Computed values

[r2SCAN meta-GGA] Nb2Mn3Rh [P6_3/mmc], neutral niobium on the rhodium site (NbRh), 36-atom supercell, referenced to the pure elements: formation energy E_f = 1.70 eV
[optPBE-vdW] NaAcPo2 (11-20) [R-3m], 12.0 Å thick film (remark: doubtful: it includes the strain energy of another functional's geometry): surface energy = 0.60 J m⁻²
[DFT-LDA] BaRhPdSb2, thin film exposing the (100) face, thickness t ≈ 9 Å (ordered-cell indices), Ni substitution at the outermost Rh sites (remark: doubtful): DOS within ~0.2 eV of EF = 0.616 states/eV per atom
[RS-DDH] stillwellite-type SrBPO5 [P3_221]: calculated Eg = 9.11 eV